1. PtNi₂Cu₃ [Cm], neutral platinum on the copper site (site 3 of 3), simulation box of 36 atoms: DFT (PBEsol) (remark: doubtful: the cells may be in different spin or electronic states, so their differences needn't come from the stated change) density of states within about 0.4 eV of the Fermi level 1.168 states/eV per atom, net spin moment of the cell 0.697 μB
2. AgBC₄N₄ [P4̄3m], arsenic atom occupying a carbon lattice site, on 1 of 16 sublattice sites: DFT-LDA calculated widest gap near the Fermi level 1.567 eV, calculated gap between filled and empty levels 0.129 eV